Simulation summary

Compound & Symmetry & Functional & Magnetic anisotropy constant [MJ/m³] & Magnetic anisotropy energy [meV per magnetic atom] \\
\hline
CaCuGdS$_{3}$ & Cmcm, No. 63 & r2SCAN+SOC & 0.078 & 0.061 \\